DFT results

Compound; System; Method; Remark; Result
AlCl₃ adsorbed on the hydroxylated (101̄0) surface of wurtzite ZnO carrying 3.0 terminal OH, 3.0 bridging OH and 3.0 H₂O per nm²; coverage 0.75 per nm², intact; r2SCAN+rVV10; a bond of the surface opens; "deformation energy of the substrate 2.40 eV; ΔE_def of the adsorbate 2.52 eV; interaction energy between the distorted adsorbate and distorted surface -7.63 eV; E_ads,nl (nonlocal dispersion part of the adsorption energy) -0.47 eV; ΔZPE of adsorption 0.04 eV; highest adsorbate harmonic frequency 638 cm-1"
octafluorocyclobutane adsorbed on W(110), with half a layer of O in threefold hollows (2×1); coverage 0.88 per nm², intact; r2SCAN+rVV10; -; "deformation energy of the substrate 0.00 eV; ΔE_def of the adsorbate 0.01 eV; interaction energy between the distorted adsorbate and distorted surface -0.49 eV; E_ads,nl (nonlocal dispersion part of the adsorption energy) -0.35 eV"
HexSH adsorbed on Si(100)-(2×1), with one Cl on each dimer atom; coverage 0.85 per nm², intact; r2SCAN+rVV10; -; "deformation energy of the substrate 0.00 eV; ΔE_def of the adsorbate 0.01 eV; interaction energy between the distorted adsorbate and distorted surface -0.42 eV; E_ads,nl (nonlocal dispersion part of the adsorption energy) -0.33 eV"
otherwise bare GaAs(110) slab with adsorbed GaMe3; coverage 0.74 per nm², intact; r2SCAN+rVV10; at best metastable, as a reacted form is lower in r2SCAN+rVV10; "deformation energy of the substrate 0.13 eV; ΔE_def of the adsorbate 0.33 eV; interaction energy between the distorted adsorbate and distorted surface -1.44 eV; E_ads,nl (nonlocal dispersion part of the adsorption energy) -0.37 eV"
benzaldehyde adsorbed on Ru(0001), with a quarter layer of O in hcp hollows (2×2); coverage 0.99 per nm², intact; r2SCAN+rVV10; a bond of the surface opens; "deformation energy of the substrate 1.79 eV; ΔE_def of the adsorbate 3.89 eV; interaction energy between the distorted adsorbate and distorted surface -7.55 eV; E_ads,nl (nonlocal dispersion part of the adsorption energy) -0.96 eV"
iPrOH adsorbed on β-Si3N4(0001) with 6.0 F and 6.0 NH per nm²; coverage 0.67 per nm², intact; r2SCAN+rVV10; -; "deformation energy of the substrate 0.07 eV; ΔE_def of the adsorbate 0.01 eV; interaction energy between the distorted adsorbate and distorted surface -0.71 eV; E_ads,nl (nonlocal dispersion part of the adsorption energy) -0.26 eV"
aniline adsorbed on hydroxylated hexagonal La2O3(0001), with 10.0 OH per nm²; coverage 0.83 per nm², intact; r2SCAN+rVV10; "one of several forms of this termination; the surface is metastable, as it has a lower form; a bond of the surface opens"; "deformation energy of the substrate 0.45 eV; ΔE_def of the adsorbate 0.06 eV; interaction energy between the distorted adsorbate and distorted surface -1.63 eV; E_ads,nl (nonlocal dispersion part of the adsorption energy) -0.47 eV"
CoCp2 adsorbed on bare Mo(110); coverage 0.89 per nm², intact; r2SCAN+rVV10; partly dissociated, with a bond stretched by over 18%; "deformation energy of the substrate 0.65 eV; ΔE_def of the adsorbate 5.91 eV; interaction energy between the distorted adsorbate and distorted surface -10.05 eV; E_ads,nl (nonlocal dispersion part of the adsorption energy) -1.08 eV"